DFT results

formula & space group & case & functional & remark & result \\
\hline
ScTi$_2$VC$_4$ & Cmmm, #65 & - & r2SCAN & - & bulk modulus 250 GPa \\
Nd$_2$Ga$_2$Te & R-3m, #166 & (01-18)-oriented surface & r2SCAN & - & surface energy 0.95 J/m² \\
CdGe2O5 & P-1 & - & derived from HSE06, and from the study of doping limits (r²SCAN+rVV10, against HSE06's band edges) & - & span between the two doping limits 3.16 eV \\
Sc$_5$TaC$_4$ & Cm, #8 & - & r²SCAN+rVV10 & - & volume 15.0 Å³ per atom \\
Sr$_5$Ag$_2$O$_8$ & I4/mmm, #139 & - & r2SCAN & - & bulk modulus 99 GPa \\
GeSi2Se6 & C2/c & (20-1) surface & r²SCAN+rVV10 & - & surface energy 0.33 J/m² \\
Cu$_3$Ir$_4$O$_{12}$ & Im-3, #204 & (310)-oriented surface & RPBE & - & adsorption energy of O by RPBE 1.79 eV; adsorption energy of OH by RPBE 0.29 eV; adsorption energy of O less that of OH by RPBE 1.50 eV \\
Al$_2$Sn(BO$_3$)$_2$F$_2$ & I4$_1$/amd, #141 & - & HSE06 & - & magnetic moment 0.00 μB per atom \\
InNb$_3$O$_9$ & P2$_1$/m, #11 & - & r²SCAN+rVV10 & - & magnetic moment 0.00 μB per atom \\
Fe$_5$In$_3$Si$_2$ & Cmcm, #63 & - & r2SCAN & - & energy of the cheapest swap of two unlike atoms 0.54 eV \\
Y$_2$Sc$_2$O & P4/mmm, #123 & - & r2SCAN & - & share of the equilibrium shape on {001} 8.3 % \\
Nb7InGa24 & P4/mmm & dilute In solute & r2SCAN & with the In on Ga & heat of solution of the dopant 0.47 eV; heat of solution of the dopant at saturation 0.47 eV; change of volume by one atom of the dopant 7.0 Å³; binding energy of the dopant with a vacancy 0.15 eV \\